First-principles data

CH₃CH(CH₃)OH(ads) → CH₃CH(CH₃)O(ads) + H(ads) on Me-amd-precovered (2.5 nm⁻²) Ir(111) (1.61 nm² cell, Me-amd: N,N'-dimethylacetamidinate) was studied in optB88-vdW//rev-vdW-DF2 (remark: the same calculation in rev-vdW-DF2 missed its lab check on clean surfaces' barriers; it binds differently on the clean surface; the clean surface's cell may differ in width), where its ΔETS relative to the clean surface (gas-phase reference for both) equals -0.03 eV.